Computed values

compound  space group  case  method  result
rhombohedral GeMg2O6Si  R3  substitutional In on the Ge site, 1 out of 4  DFT-PBE  unit-cell edge length a 4.962 angstrom; unit-cell parameter c 13.77 angstrom; mean distance between the dopant and its 6 nearest neighbours 2.135 angstrom; relative change in volume per atom 2.494 %
tetragonal GeSi11  P-4m2  substitutional Al on the Si site (site 3 of 6), x_Al = 4.55%  DFT-PBE  unit-cell edge length a 3.883 angstrom; unit-cell parameter c 16.63 angstrom; mean distance between the dopant and its 4 nearest neighbours 2.451 angstrom; relative change in volume per atom 1.117 %